DFT results

Crystal & Symmetry & Case & Theory & Result \\
\hline
ordered In$_{0.5}$Al$_{0.5}$P$_{0.5}$Sb$_{0.5}$ & Pmm2 & pressurized to 0.5 GPa & DFT-PBEsol & a-axis length 5.230 angstrom; cell length b 5.224 angstrom; cell parameter along the c axis 3.145 angstrom; mass density 5.693 g/cm³; mean distance to the closest neighbouring atom 2.692 angstrom; shortest In nearest-neighbour distance 2.666 angstrom \\
ordered InTe$_{0.25}$Se$_{0.25}$S$_{0.5}$ & P3m1 & +0.5% (0001) biaxial strain & PBE+D3(BJ) & ΔE vs. the undeformed cell 0.310 meV atom⁻¹; average in-plane stress (tensile positive) 0.351 GPa \\
Sn2SbTaO6 & P4/mmm & at 8 GPa & DFT-r2SCAN & volume per atom 13.3 Å³/atom \\
PbMg$_{2}$SeTe$_{2}$ & Cm & - & SevenNet-0 (machine-learned potential) & formation energy from the elements -0.77 eV atom⁻¹ \\
La$_{3}$Pb$_{7}$ & Cmmm & - & PBE+D3(BJ) & density of states N(E) averaged over approximately E$_{F}$ ± 0.2 eV 0.567 states/eV per atom \\
HfW$_{3}$Mo$_{2}$N$_{6}$ & P$\bar{3}$m1 & under biaxial strain of +2% in the (0001) plane, other dimensions fixed & DFT-PBEsol & theoretical band gap E$_{g}$ 0.00 eV \\
germanium antimonide & P6$_{3}$/mmc & - & LDA (VWN) & DOS at E$_{F}$ 0.449 states/eV per atom; ⟨v$_{F}$⟩ 8.294 10⁵ m/s \\
ordered Si$_{0.5}$Ge$_{0.25}$Sn$_{0.25}$ & R3m & +3% shear, axes [11$\bar{2}$0] and [0001] & DFT-PBEsol & mean distance to the closest neighbouring atom 2.446 angstrom; shortest Si nearest-neighbour distance 2.397 angstrom; longest center-to-vertex distance in the Si coordination polyhedron 2.594 angstrom \\